Calculated properties

SOGGA predicts that Ni6AgBi (P4/mmm, No. 123) (remark: doubtful) has a total magnetic moment per atom of 0.1 μ_B/atom.

DFT-PBEsol gives the (100) KMnTe2 surface (I-4m2, No. 119) (4.3 Å film) a total magnetic moment per atom of 1.0 μ_B/atom.

DFT-PBEsol gives a (110) film of Ti3Te4 (about 7 Å thick, with Se for the outermost Te) a total magnetic moment per atom of 0.1 μ_B/atom.

DFT-HSE06 gives the (10-10) PdNi3 surface (R-3m, No. 166) (5.9 Å film) a total magnetic moment per atom of 0.8 μ_B/atom.